We ran a mean-field microkinetic model on optB88-vdW//rev-vdW-DF2 (worse than guessing on published processes) on thermal ALD of Rh on Rh(111) from Rh(acac)(cod), then O3 (doses: 10 Pa for 2 s then 100 Pa for 10 s, with 5 s purges, acac: acetylacetonate, cod: 1,5-cyclooctadiene) (remark: this model missed its lab check; depends on steps whose barriers are unknown; the model has no sink for the precursor's carbon, so any that stays limits growth) and found that its ALD window lower temperature limit, 50–400 °C scan is 225 °C.

We ran a mean-field microkinetic model on optB88-vdW//rev-vdW-DF2 (worse than guessing on published processes) on ruthenium thermal ALD on the Ru(0001) surface with alternating exposures to Ru(C₆H₆)(trimethylenemethane) and H₂O (doses: 10 Pa for 2 s then 100 Pa for 10 s, with 5 s purges, tmm: trimethylenemethane) (remark: this model missed its lab check; the model has no sink for the precursor's carbon, so any that stays limits growth) and found that its ALD window lower temperature limit, 50–400 °C scan is 300 °C.